Simulation summary

When InAs (space group F-43m) (in biaxial tension in (100), equal strains in the plane, free along its normal) is calculated with PBEsol, the average in-plane true stress at 12% biaxial strain is 5.91 GPa, the average in-plane true stress at 14% biaxial strain is 6.42 GPa, the average in-plane true stress at 15.5% biaxial strain is 6.58 GPa, the average in-plane true stress at 16% biaxial strain is 6.56 GPa, the average in-plane true stress at 17% biaxial strain is 6.40 GPa and the average in-plane true stress at 18% biaxial strain is 6.25 GPa.
When GeTe (space group R3m) (polar rhombohedral structure, in biaxial tension in (11-20), equal strains in the plane, free along its normal) is calculated with PBEsol (remark: past the first instability in r2SCAN), the average in-plane true stress at 8% biaxial strain is 4.42 GPa, the average in-plane true stress at 10% biaxial strain is 4.83 GPa, the average in-plane true stress at 12% biaxial strain is 5.04 GPa, the average in-plane true stress at 14% biaxial strain is 5.12 GPa, the average in-plane true stress at 16% biaxial strain is 5.01 GPa and the average in-plane true stress at 18% biaxial strain is 4.74 GPa.
We ran r2SCAN on Co (space group P6<sub>3</sub>/mmc) (in biaxial tension in (0001), equal strains in the plane, free along its normal) and found that its average in-plane true stress at 0.8% biaxial strain is 3.79 GPa, its average in-plane true stress at 2% biaxial strain is 8.78 GPa, its average in-plane true stress at 4% biaxial strain is 15.3 GPa, its average in-plane true stress at 6% biaxial strain is 19.0 GPa, its average in-plane true stress at 8% biaxial strain is 20.6 GPa and its average in-plane true stress at 8.5% biaxial strain is 20.9 GPa.
When BAs (space group F-43m) (in biaxial tension in (111), equal strains in the plane, free along its normal) is calculated with PBEsol, the average in-plane true stress at 24% biaxial strain is 27.2 GPa.
We ran r2SCAN on TiAl (space group P4/mmm) (L10 structure, in biaxial tension in (110), equal strains in the plane, free along its normal) (remark: past the first instability in r2SCAN) and found that its average in-plane true stress at 18% biaxial strain is 22.4 GPa, its average in-plane true stress at 20% biaxial strain is 22.8 GPa, its average in-plane true stress at 22% biaxial strain is 22.9 GPa, its average in-plane true stress at 24% biaxial strain is 22.7 GPa and its average in-plane true stress at 26% biaxial strain is 22.3 GPa.